luzonite-type In0.25Ga0.75N by HSE06 -> volume per atom 12 Å³/atom